According to r2SCAN meta-GGA, the gallium titanium vanadium oxide GaTiVO$_6$ (P4$_2$nm) has a formation energy of -2.58 eV per atom.
According to r2SCAN+rVV10, the lanthanum magnesium antimonide LaMg$_5$Sb$_4$ (P-3m1) has a shear modulus of 20.5 GPa, a Young's modulus of 54.0 GPa, a Poisson ratio of 0.32, a density of 4.53 g/cm³, a hydrostatic bulk modulus of 49.7 GPa and a universal anisotropy index of 0.23.